First-principles data

intermetallic Mg₄Pt₅In (P4/mmm, #123) by DFT-r2SCAN → D(EF) 0.24 per eV per atom
intermetallic Sc₂Pt₄AlSn (Amm2, #38) by DFT-r2SCAN → D(EF) 0.31 per eV per atom